PET-OMat-S (machine-learned potential) predicts that Mn<sub>3</sub>S<sub>2</sub>Se (I-4m2) (remark: not the ground state) has a heat of formation of -0.47 eV/atom.
DFT (LDA) gives Cs<sub>5</sub>Cd<sub>2</sub>As<sub>3</sub> (I4/mmm) a heat of formation of -0.34 eV/atom.
rev-vdW-DF2 gives ScGe<sub>2</sub>GaTe<sub>5</sub> (P3m1) a heat of formation of -0.42 eV/atom.
DFT-PBE predicts that Re<sub>2</sub>S<sub>3</sub>Se (P3m1) (remark: doubtful: it includes the strain energy of another functional's geometry) has a heat of formation of -0.21 eV/atom.